* RhTeBr (space group Pnma): DFT-r2SCAN formation energy -0.42 eV atom⁻¹
* chalcopyrite InLiTe$_{2}$: r2SCAN+rVV10, averaged at 300 K avg. m$_{h}$* 0.71 m_0